Computed values

According to DFT-r2SCAN, N_{S} in TiNb3S6 (P6_322) (substitution level 1/24) has a unit-cell parameter a of 5.773 Å, a lattice constant c of 12.40 Å and an average nearest-neighbor distance at the 4-coordinate dopant site of 2.119 Å.
According to DFT-r2SCAN, Al substituting for Si (next to 6 Si) in GeSi7 (R-3m) (1 in 28) has a unit-cell parameter a of 4.908 Å, a lattice constant c of 25.01 Å, an average nearest-neighbor distance at the 6-coordinate dopant site of 2.554 Å and a change in average atomic volume of 0.847 %.
At the DFT-r2SCAN level, Ti_{Hf} in HfNi2ZnAl4 (I4/mmm) (substitution level 1/4) shows a unit-cell parameter a of 3.958 Å, a lattice constant c of 14.34 Å, an average nearest-neighbor distance at the 12-coordinate dopant site of 2.822 Å and a change in average atomic volume of -1.128 %.
According to DFT-r2SCAN, P_{N} (next to 4 Al and 2 In) in Sc2InAl3N6 (Pmm2) (substitution level 1/24) has a unit-cell parameter a of 3.059 Å, a cell parameter along the b axis of 4.479 Å, a lattice constant c of 9.194 Å, an average nearest-neighbor distance at the 6-coordinate dopant site of 2.371 Å and a change in average atomic volume of 4.069 %.